a 2-atom Mg cluster on α-cristobalite SiO2(101) with 2.4 OSiMe3 and 2.4 OH per nm², unreacted with the surface by rev-vdW-DF2 (remark: the same calculation in r2SCAN+rVV10 missed its lab check; an atom lies within the surface) -> ΔE(upright or heaped − flat-lying) -0.05 eV